According to r²SCAN, the Fe5Co6Si (011) surface [Immm] has a γ_surf of 2.75 J m⁻².
At the r²SCAN level, the GeSi3O8 (021) surface [Cc] (remark: may be polar) shows a γ_surf of 1.90 J m⁻².
According to r²SCAN+rVV10, Ba3AlO3NHF [Pnma] has a mean atomic volume of 15.8 A^3/atom.
At the r²SCAN+U level, TiRuCl6 [Fdd2] shows a K0 of 27 GPa.